Simulation summary

formula  space group  case  theory  remark  result
monoclinic Ga2O3  -  pair made of Mg replacing Ga and Fe replacing Ga, lowest-energy configuration for each charge state  HSE06  not checked against measurements  relaxation volume (charge +1, Fermi level at the valence band top) -1.0 Å³; relaxation volume (charge +1, Fermi level at the conduction band bottom) 6.5 Å³
Al1 N2 Ti1  I4_1/amd, no. 141  Cl at an interstitial site, Cl replaces N and the displaced N goes off-lattice (lowest-energy site), neighbours 3 Al/3 Ti/5 N  r2SCAN  rough, from a coarse k-mesh  relaxation volume 22.2 Å³
corundum (Al2O3)  -  pair made of Mg replacing Al and Cl replacing O, lowest-energy configuration for each charge state  r2SCAN  not checked against measurements  relaxation volume (charge 0) 15.2 Å³; slope of the formation energy with tensile biaxial strain in the (001) plane (charge 0) -392 meV/%; slope of the formation energy with tensile strain under uniaxial stress along [100] (charge 0, minimum over orientations) -151 meV/%; slope of the formation energy with tensile strain under uniaxial stress along [100] (charge 0, maximum over orientations) -123 meV/%
α-GaN  -  pair made of Mg replacing Ga and Mg replacing Ga, lowest-energy configuration for each charge state  HSE06  not checked against measurements  relaxation volume (charge -1, Fermi level at the valence band top) 6.8 Å³; relaxation volume (charge -1, Fermi level at the conduction band bottom) 0.7 Å³; slope of the formation energy with tensile biaxial strain in the (001) plane (charge -1, Fermi level at the valence band top) -159 meV/%; slope of the formation energy with tensile strain under uniaxial stress along [100] (charge -1, Fermi level at the valence band top, minimum over orientations) -58 meV/%; slope of the formation energy with tensile strain under uniaxial stress along [100] (charge -1, Fermi level at the valence band top, maximum over orientations) -52 meV/%
Si2 Ta1  P6_222, no. 180  V_Si–N complex, N adjacent to 1 Si and 2 Ta  r2SCAN  rough, from a coarse k-mesh  relaxation volume 2.5 Å³
zinc-blende GaP  F-43m, no. 216  pair made of H at an interstitial site and Cd replacing Ga, lowest-energy configuration for each charge state  DD-r2SCAN  the pair may not be bound; not checked against measurements  relaxation volume (charge -2, Fermi level at the valence band top) 12.6 Å³; relaxation volume (charge -2, Fermi level at the conduction band bottom) 18.3 Å³; slope of the formation energy with tensile biaxial strain in the (001) plane (charge -2, Fermi level at the valence band top, minimum over orientations) -83 meV/%; slope of the formation energy with tensile biaxial strain in the (001) plane (charge -2, Fermi level at the valence band top, maximum over orientations) -81 meV/%; slope of the formation energy with tensile strain under uniaxial stress along [110] (charge -2, Fermi level at the valence band top, minimum over orientations) -49 meV/%; slope of the formation energy with tensile strain under uniaxial stress along [110] (charge -2, Fermi level at the valence band top, maximum over orientations) -33 meV/%
alpha-quartz SiO2  P3221  Mg on Si's site next to interstitial Li, in its lowest form at each charge  r2SCAN  the spin is unsure; not checked against measurements  relaxation volume (charge +1, Fermi level at the valence band top) 21.5 Å³; relaxation volume (charge +1, Fermi level at the conduction band bottom) 36.4 Å³
m-ZrO2  -  pair made of Ga replacing Zr and Ga replacing Zr, lowest-energy configuration for each charge state  DD-r2SCAN  not checked against measurements  relaxation volume (charge 0) -1.0 Å³; slope of the formation energy with tensile biaxial strain in the (001) plane (charge 0) 195 meV/%; slope of the formation energy with tensile strain under uniaxial stress along [100] (charge 0) 36 meV/%